First-principles data

Ag2ZnO2 [P41212], temperature: 900, bands: hse06, carriers: electrons, doping: 19 by strained cells' levels (r²SCAN, without spin-orbit coupling) => electron deformation potential 3.9 eV
LiAuGa2Te4 [P-4m2] by r²SCAN+rVV10 => bulk modulus B 40 GPa
Li2CuSb [F-43m] by r2SCAN => rigidity modulus 39 GPa, modulus of elasticity in tension 96 GPa
delafossite CuCoO2 [R-3m], temperature: 300 by Boltzmann equation in r²SCAN+U => isotropically averaged lattice contribution to the thermal conductivity at room temperature (DFT+U, r2SCAN functional) 118.0 W/mK, lattice thermal conductivity along the least conductive direction at room temperature (BTE, r2SCAN+U) 114.50 W/mK, κL,max/κL,min at room temperature from the r²SCAN+U phonon BTE 1.05, r2SCAN+U BTE mode-averaged phonon linewidth normalized by frequency at room temperature 1.93 %, off-diagonal share of the phonon thermal conductivity at room temperature in an r2SCAN+U BTE calculation 0.07 %
Mg3Al13O2 [P-3m1] by r2SCAN => rigidity modulus 51 GPa, modulus of elasticity in tension 130 GPa
tetragonal Al₃Os₂TcGe₂ [P4/mmm, no. 123] by r2SCAN => calculated VBM–CBM gap 0.00 eV
monoclinic V₂PbBaO₇ [P2₁/c, no. 14] by r²SCAN+rVV10 => mean atomic volume 15.5 Å^3/atom
rhombohedral Sn₃In₃Li₂ [R3̄m, no. 166] by r2SCAN => transport spin polarization (negative if minority spins dominate) 0.00 %, ħω_p (minimum over directions) 1.01 eV, largest principal value of the plasma frequency tensor 2.77 eV, resistivity–MFP product 53.9 10⁻¹⁶ Ω m², best-axis ρλ product 38.7 10⁻¹⁶ Ω m², ρλ along the worst axis 251.3 10⁻¹⁶ Ω m²
monoclinic TiAlYSrO₆ (010) [Pc, no. 7] by r2SCAN => ionisation energy 5.97 eV
tetragonal AlGaMgO₄ [P4₁22, no. 91] by HSE06 => calculated direct gap Eg^dir 5.58 eV
trigonal Ir₂Rh₄Pt₃Ni₃O₁₈ [P3, no. 143] by HSE06, on the structure from r²SCAN+U, of the electrons alone, at long wavelengths => real part of the refractive index 2.929, birefringence magnitude 0.060
trigonal Ni₂CaF₆ [P3̄1m, no. 162] by r²SCAN+U => bulk modulus B 88 GPa
tetragonal VTiPb₂O₆ [P4mm, no. 99] by r²SCAN+U => mean atomic volume 13.5 Å^3/atom
monoclinic Si₁₅As₁₁ [P2/m, no. 10], temperature: 300 by Boltzmann equation in r²SCAN => mode-averaged phonon linewidth normalized by frequency at room temperature with the r2SCAN meta-GGA 0.3 %, coherence fraction κC/(κP + κC) at room temperature from r2SCAN BTE calculations 1.00 %
rhombohedral Bi₃YTe₆ [R3̄m, no. 166] by r²SCAN+rVV10 => bulk modulus B 28 GPa
tetragonal Ga₂CoS₄ [I4̄, no. 82] by r2SCAN => rigidity modulus 31 GPa, modulus of elasticity in tension 78 GPa
trigonal Hf₃GaInN₃SeCl [P3̄, no. 147], wavelength: 633, thickness: 10 by r²SCAN+rVV10, from the optical spectrum => free-carrier plasma frequency ωp 3.80 eV
tetragonal NbKN₂ (101) [I4̄2d, no. 122] by r2SCAN (remark: perhaps lowered by a distortion) => surface energy σ 1.34 J m⁻²
Hf3ZrC4 [Pm-3m] by PBEsol => electrical resistivity of a square nanowire 8 nm wide at room temperature (with SOC) 46.2 μΩ cm
hexagonal AgIrMg₂ [P6₃/mmc, no. 194] by r2SCAN => total magnetic moment per atom 0.00 Bohr magnetons per atom
orthorhombic GeIrSe (001) [Pbca, no. 61] by r²SCAN+rVV10 => surface energy σ 1.05 J m⁻²
orthorhombic IrTa (111) [Pmma, no. 51] by r2SCAN => surface energy σ 2.67 J m⁻²
tetragonal BeS [P4₂/mnm, no. 136] by r²SCAN+rVV10 => total magnetic moment per atom 0.00 Bohr magnetons per atom
RbBaTiTaO6 [Cmc21] by TASK => calculated smallest vertical gap minus fundamental gap at the TASK level 0.00 eV
cubic Ni₂Tb₂O₇ [Fd3̄m, no. 227] by r²SCAN+U (remark: 4f moments left out) => total magnetic moment per atom 0.00 Bohr magnetons per atom
orthorhombic VO₂F [Pbam, no. 55] by r²SCAN+U => total magnetic moment per atom 0.00 Bohr magnetons per atom
β′-MoO₃ by HSE06 with independent particles => Abbe number νd calculated with HSE06 bands 14.0, ion-clamped IPA dielectric constant computed on HSE06 bands 5.28, optical absorption coefficient at 193 nm (HSE06 bands) 101.98 per μm [experiment: MoO3 (Pnma): electronic permittivity 5 (300 K, average over directions)]
monoclinic W₂NdPrN₆ (011) [P2₁/m, no. 11] by r2SCAN => surface energy σ 0.83 J m⁻²
Ba3Be4Si4B4O21 [Pc] by r2SCAN => rigidity modulus 86 GPa, modulus of elasticity in tension 207 GPa
CaAlAsO4 [Ccc2] by r2SCAN => total magnetic moment per atom 0.00 Bohr magnetons per atom
CaTi2O5 [Pmmn], (001) surface by r2SCAN => ionisation energy 5.73 eV
tetragonal Cu₃Mn [I4/mmm, no. 139] by r2SCAN => calculated density 8.25 g cm⁻³, energy relative to the most stable decomposition products 25 meV per atom, cohesive energy (E_coh) 3.75 eV per atom, Fermi-level density of states 0.26 per eV per atom